Simulation summary

Crystal  Symmetry  Case  Functional  Remark  Result
Mn₄Mg₄Si₃Ge  I4mm  -  GGA-PBEsol  not the ground state  V/N 15 Å³ per atom
Zn₂AgAu₂La  P3̄m1  -  WC  -  V/N 20 Å³ per atom
paramontroseite VO₂  -  -  r2SCAN+rVV10  -  N(E) within ~0.4 eV of EF 0.399 states/eV per atom; spin polarization around the Fermi energy 99.90 %; maximum site-projected spin moment 0.909 μB
In₂SeBr₂Cl₂  Fmmm  -  SCAN+rVV10  -  formation energy per atom -0.7 eV per atom
ordered Sn₀.₅Ge₂.₅C  Cmm2  at 4 GPa  HSE12s  -  calculated energy band gap 0.0 eV
WLuSr₂O₆  C2/m  +2.25% shear strain between [100] and [010]  optB88-vdW  -  N(E) within ~0.2 eV of EF 0.364 states/eV per atom; energy difference ΔE with respect to the unstrained lattice 0.906 meV atom⁻¹; shear component of the stress tensor 0.913 GPa
ordered In₀.₂₅Al₀.₇₅Sb  P4̄m2  -  LDA  -  calculated minimum direct band gap 1.037 eV
ordered InP₀.₁₂₅As₀.₈₇₅  R3m  -  PBE0  -  calculated minimum direct band gap 0.933 eV
NiAs-type AlP  P63/mmc  at 4 GPa  HSE12s  -  V/N 15 Å³ per atom
In4As3Bi  P-43m  -  AM05  without LO-TO splitting  ω_max(Γ) 194 cm^-1
YAgS2  P3m1  -  GGA-PBEsol  -  average electron effective mass 0.84 m_0
BiIrTi₆  Pm3̄  -  r²SCAN  -  V/N 17 Å³ per atom